First-principles data

α-quartz GeO₂, F atom occupying an O lattice site (FO), net spin moment: 0 μB for charge +1, 1 μB for charge 0
functional: HISS
remark: one charge is never the lowest (negative U); such values missed their lab check
energy released on relaxing charge state +1 from the equilibrium geometry of charge state 0 to its own: 2.73 eV

isolated slab of 6 cation layers cleaved from bulk rutile TiO₂ (P42/mnm) along the (110) plane, unpassivated slab, 2×1 in-plane supercell, 1 Ca in place of Ti and 1 missing O per 38 Å², dopants in the second cation plane
functional: r²SCAN on r²SCAN+rVV10 geometries
remark: the same calculation in r2SCAN+rVV10 missed its lab check; includes a move of the O vacancy to the surface
E_seg(Ca) vs. slab center, negative means segregation is favored: 0.020 eV per Ca

monoclinic ZrO₂ [P2₁/c, no. 14], Ca–vacancy complex (CaZr–VO), charge -1, spin 1/2, on the O site with 3 Zr at a mean 2.09 Å, about C1 symmetry, nucleus: Ca with 6 O at 2.19 to 2.36 Å, part of the defect, 4.06 Å from the atom with the most spin
functional: DD-PBE0 on HSE06 geometries
remark: the isotropic part lacks core polarization
isotropic hyperfine coupling constant a_iso of ⁴³Ca: -15.8 MHz
anisotropic ⁴³Ca hyperfine constant b (A∥ = a + 2b): -1.85 MHz

the gas-phase protolysis Hf(OH)2I2 + H2O → Hf(OH)3I + HI
functional: transition-state theory with Eckart tunneling on CCSD(T)//ωB97X-D3(BJ)
remark: the same calculation in ωB97M-V missed its lab check on rates; its basis overbinds saddles with such heavy atoms, so the barrier is probably too low
log10(k∞/cm³ molecule⁻¹ s⁻¹) at 100 °C: -16.7
log10(k∞/cm³ molecule⁻¹ s⁻¹) at 200 °C: -15.9
log10(k∞/cm³ molecule⁻¹ s⁻¹) at 300 °C: -15.4
log10(k∞/cm³ molecule⁻¹ s⁻¹) at 400 °C: -15.0

a-GaZnO (Ga:Zn = 1:5), Ga atom (bonded to 5 O; 3.75 Å from the defect) at an O vacancy holding one H (charge +1; as H on metal; the missing O was bonded to 1 Ga and 3 Zn; nearest metals Zn at 1.9 Å, Ga at 2.0 Å, Zn at 2.0 Å, Zn at 2.4 Å and Zn at 3.1 Å)
functional: HSE06 on r²SCAN geometries
remark: such values missed their lab check; a learned potential made the glass
⁷¹Ga NMR quadrupolar coupling parameter C_Q: 9.3 MHz

m-HfO₂, Se atom occupying an O lattice site (SeO), charge -1, spin 1/2, on the O site with 3 Hf at a mean 2.08 Å, about C1 symmetry, nucleus: Hf with 7 O at 2.04 to 2.26 Å, 6.71 Å from the atom with the most spin
functional: HSE06
net spin within the atom's Voronoi cell: 0.002 electrons
d contribution to the site's PAW-sphere spin magnetisation: 0.002 electrons

α-quartz SiO2 [P3221], Hf on Si's site next to interstitial Cu, charge +1, atom: Cu with 4 O at 2.05 to 2.14 Å, part of the defect
functional: PBEsol ΔSCF on r²SCAN geometries
remark: such values missed their lab check, which had only other elements
Cu 2p core-level binding energy shift relative to interstitial Cu in charge state +1: -0.28 eV

slab of hexagonal wurtzite Al₀.₇₅Y₀.₂₅N(0001) in contact on both sides with the Zr-terminated surface of short-circuited ZrB₂(0001) electrodes, film thickness: 8 cation planes, alloy order: zigzag minority-cation chains, electrodes: AlB₂-type ZrB₂ strained to the film, interfaces: abrupt, single domain
functional: TASK on r²SCAN+rVV10 geometries
remark: not checked against measurements; the electrode is strained by up to 5.6%; carriers spilled into the film in r2SCAN+rVV10, so barriers and fields reflect a pinned band edge, not the interface
electric field across the film thickness (negative when opposing the polarisation): 14.2 MV/cm